DFT results

C₁₄H₁₂O₈S₄ [No. 2], +3.6% axial strain along [100] at fixed cross-section by r2SCAN meta-GGA (remark: doubtful) => harmonic mean of the directional hole effective masses 2.340 m0
TbPtC₂ [No. 38] by SevenNet-0 (machine-learned potential) => min. optical phonon freq. at Γ (imag. as negative) 99.25 cm^-1
Mn2CoSi [F-43m] by RPA@PBEsol (remark: doubtful: it includes the strain energy of another functional's geometry) => formation enthalpy -0.29 eV atom⁻¹
C₉Cl₅N [No. 2] by r2SCAN+D3(BJ) => V/N 17.2 Å³/atom